DFT results

CaHfSiO5 (space group C2/c), electron carriers by r2SCAN + spin-orbit coupling → thermopower at 900 K for a doping level of 1e+18 cm⁻³ -667 uV/K, thermopower at 900 K for a doping level of 1e+19 cm⁻³ -469 uV/K, thermopower at 900 K for a doping level of 1e+20 cm⁻³ -278 uV/K, thermopower at 900 K for a doping level of 1e+21 cm⁻³ -121 uV/K
NdAlO3 (space group R-3c), holes by HSE06 hybrid DFT → thermopower at 900 K for a doping level of 1e+18 cm⁻³ 859 uV/K, thermopower at 900 K for a doping level of 1e+19 cm⁻³ 661 uV/K, thermopower at 900 K for a doping level of 1e+20 cm⁻³ 463 uV/K, thermopower at 900 K for a doping level of 1e+21 cm⁻³ 269 uV/K
Zn2Sn3O8 (space group C2/m), p-type carriers by r2SCAN + spin-orbit coupling → thermopower at 900 K for a doping level of 1e+18 cm⁻³ 849 uV/K, thermopower at 900 K for a doping level of 1e+19 cm⁻³ 650 uV/K, thermopower at 900 K for a doping level of 1e+20 cm⁻³ 452 uV/K, thermopower at 900 K for a doping level of 1e+21 cm⁻³ 256 uV/K
AgGaTeS (space group Cc), p-type carriers by HSE06 + spin-orbit coupling → thermopower at 900 K for a doping level of 1e+18 cm⁻³ 657 uV/K, thermopower at 900 K for a doping level of 1e+19 cm⁻³ 461 uV/K, thermopower at 900 K for a doping level of 1e+20 cm⁻³ 279 uV/K, thermopower at 900 K for a doping level of 1e+21 cm⁻³ 139 uV/K
BaAuP (space group P63/mmc), electron carriers by r2SCAN + spin-orbit coupling (remark: The undoped crystal's own electrons and holes change the coefficient by 10 μV/K or more up to 10²⁰ per cm³ at 300 K, up to 10²⁰ at 600 K and up to 10²¹ at 900 K, and the second set's often at heavier doping and lower temperature too. Those values hang on the overlap, and on giving electrons and holes the same relaxation time. r2SCAN can close a real gap) → thermopower at 900 K for a doping level of 1e+18 cm⁻³ -32 uV/K, thermopower at 900 K for a doping level of 1e+19 cm⁻³ -34 uV/K, thermopower at 900 K for a doping level of 1e+20 cm⁻³ -49 uV/K, thermopower at 900 K for a doping level of 1e+21 cm⁻³ -77 uV/K
MgZnO2 (space group Pmc21), electron carriers by r2SCAN + spin-orbit coupling → thermopower at 900 K for a doping level of 1e+18 cm⁻³ -485 uV/K, thermopower at 900 K for a doping level of 1e+19 cm⁻³ -290 uV/K, thermopower at 900 K for a doping level of 1e+20 cm⁻³ -120 uV/K
Sc11Nb3O24 (space group P1), p-type carriers by r2SCAN + spin-orbit coupling → thermopower at 900 K for a doping level of 1e+18 cm⁻³ 815 uV/K, thermopower at 900 K for a doping level of 1e+19 cm⁻³ 617 uV/K, thermopower at 900 K for a doping level of 1e+20 cm⁻³ 418 uV/K, thermopower at 900 K for a doping level of 1e+21 cm⁻³ 222 uV/K
PaCl5 (space group C2/c), electron carriers by HSE06 + spin-orbit coupling (remark: The electrons are so heavy that they may hop rather than move in bands, which the calculation assumes) → thermopower at 900 K for a doping level of 1e+18 cm⁻³ -839 uV/K, thermopower at 900 K for a doping level of 1e+19 cm⁻³ -641 uV/K, thermopower at 900 K for a doping level of 1e+20 cm⁻³ -442 uV/K, thermopower at 900 K for a doping level of 1e+21 cm⁻³ -240 uV/K
Ag2TeS (space group Cmc21), p-type carriers by HSE06 + spin-orbit coupling → thermopower at 900 K for a doping level of 1e+18 cm⁻³ -54 uV/K, thermopower at 900 K for a doping level of 1e+19 cm⁻³ -48 uV/K, thermopower at 900 K for a doping level of 1e+20 cm⁻³ 15 uV/K, thermopower at 900 K for a doping level of 1e+21 cm⁻³ 49 uV/K
Cd2Sn2SbAs3 (space group C2), electron carriers by r2SCAN + spin-orbit coupling (remark: The undoped crystal's own electrons and holes change the coefficient by 10 μV/K or more up to 10¹⁸ per cm³ at 300 K, up to 10¹⁸ at 600 K and up to 10¹⁹ at 900 K, and the second set's often at heavier doping and lower temperature too. Those values hang on the gap, and on giving electrons and holes the same relaxation time. r2SCAN usually makes a gap too narrow. HSE06 gives these bands a gap of 0.11 eV) → thermopower at 900 K for a doping level of 1e+18 cm⁻³ -63 uV/K, thermopower at 900 K for a doping level of 1e+19 cm⁻³ -100 uV/K
SrPt3Al2 (space group P6/mmm), p-type carriers by HSE06 + spin-orbit coupling → thermopower at 900 K for a doping level of 1e+18 cm⁻³ -2 uV/K, thermopower at 900 K for a doping level of 1e+19 cm⁻³ -2 uV/K, thermopower at 900 K for a doping level of 1e+20 cm⁻³ -2 uV/K, thermopower at 900 K for a doping level of 1e+21 cm⁻³ 1 uV/K
BaPt2S4 (space group P21/m), electron carriers by r2SCAN + spin-orbit coupling → thermopower at 900 K for a doping level of 1e+18 cm⁻³ -663 uV/K, thermopower at 900 K for a doping level of 1e+19 cm⁻³ -468 uV/K, thermopower at 900 K for a doping level of 1e+20 cm⁻³ -271 uV/K, thermopower at 900 K for a doping level of 1e+21 cm⁻³ -94 uV/K